DFT results

Hf4C3O (Cmmm) by DFT (r2SCAN) -> bulk modulus 248 GPa